Simulation summary

Formula	Functional	Minimum adatom–Co distance at the TS of the lowest-barrier hop [angstrom]	Height h at the TS of the most favorable hop, above the top atom of the clean surface [angstrom]	q_Bader(TS), lowest-barrier hop [e]	Adatom local spin magnetic moment, magnitude, by Hirshfeld analysis at the saddle of the minimum-barrier hop [Bohr magnetons]
a single Ru adatom on fcc Co(111)	RPBE	2.31	1.82	-0.11	2.10